According to RPBE on r²SCAN geometries, one impact of a neutral 25 eV Ne atom on pristine (-111) facet of m-HfO2 (0 K slab, normal-incidence trajectory whose line lies 0.80 Å from O 1.2 Å under the top and 1.59 Å from Hf 1.2 Å under the top, taken at the projectile's force maximum) (remark: not checked against measurements; one trajectory, not a mean) has a potential energy change ΔE_pot from the resting slab and far-off projectile of 11.39 eV.
At the PBEsol on r²SCAN geometries level, one impact of a neutral 25 eV Cl atom on Br-Si(100)(2×1) with one Si-Br bond on each dimer atom (θ = 0°, impact point 0.1 Å from the uppermost Si atom, impact parameter 0.77 Å to an Br at +2.1 Å and 0.10 Å to an Si at 0 Å relative to the top, T_s = 0 K, at the instant of maximum projectile force) (remark: not checked against measurements; one trajectory, not a mean) shows a potential energy change ΔE_pot from the resting slab and far-off projectile of 11.85 eV.
At the PBEsol on r²SCAN geometries level, one impact of a neutral 25 eV Xe atom on amorphous SiO2 (1.4 free OH nm⁻²) (0 K slab, normal-incidence trajectory whose line lies 0.34 Å from O 0.6 Å under the top and 1.46 Å from Si 1.2 Å under the top, taken at the projectile's force maximum) (remark: not checked against measurements; one trajectory, not a mean; a learned potential made the glass) shows a potential energy change ΔE_pot from the resting slab and far-off projectile of 4.68 eV.
At the PBEsol on r²SCAN geometries level, one impact of a neutral 25 eV Ar atom on Ge(100)-(2×1), with one Cl on each dimer atom (incident along the normal, aimed at a point 0.1 Å from the highest Ge atom, on a line that passes 0.70 Å from Cl 2.0 Å above the top and 0.10 Å from Ge at the top, slab at 0 K, at the moment of the greatest force on the projectile) (remark: not checked against measurements; one trajectory, not a mean) shows a potential energy change ΔE_pot from the resting slab and far-off projectile of 10.84 eV.